Computed values

tetragonal RuNiAl2 [P4/mmm, tetragonal], -0.8% axial strain in the [001] direction by PET-OMat-S (machine-learned potential) => volume 12.8 Å³ per atom